{"compound": "ordered Ta2Mo0.5W2.5", "space_group": "P4/mmm, no. 123", "method": "WC", "energy of formation [eV per atom]": -0.11}
{"compound": "GaLiSe2", "space_group": "P-4m2, no. 115", "method": "vdW-DF-C09", "remark": "doubtful", "hole mass (harmonic mean over directions) [m_e]": 0.453}
{"compound": "Sn2Ag", "space_group": "P63/mmc, no. 194", "system": "on the lattice of AgIn2", "method": "DFT (r2SCAN)", "resistivity times mean free path, ρλ (along c) [10⁻¹⁶ Ω m²]": 11.19}
{"compound": "NiSc2Sb", "space_group": "Amm2, no. 38", "method": "DFT (r2SCAN)", "remark": "without LO-TO splitting", "top optical phonon [cm⁻¹]": 243}
{"compound": "CuNiIrBa", "space_group": "R3m, no. 160", "system": "+1.6% biaxial strain in the (0001) plane", "method": "mBEEF", "volume [Å³ per atom]": 21.3}
{"compound": "BaB2C2", "space_group": "I4/mcm, no. 140", "method": "DFT-PBEsol", "shear modulus (Hill average) [GPa]": 83.39, "Young's modulus (Hill average) [GPa]": 205.1, "elastic constant C11 [GPa]": 310.4, "elastic constant C12 [GPa]": 178.7, "elastic constant C13 [GPa]": 27.31, "elastic constant C33 [GPa]": 169.8}
{"compound": "ZrSi2C3", "space_group": "Imm2, no. 44", "method": "vdW-DF2", "remark": "doubtful: it includes the strain energy of another functional's geometry", "energy of formation [eV per atom]": -0.13}
{"compound": "NiCuCaP2", "space_group": "I-4m2, no. 119", "method": "rMS-RPBEl", "density of states within about 0.2 eV of the Fermi level [states/eV per atom]": 0.267}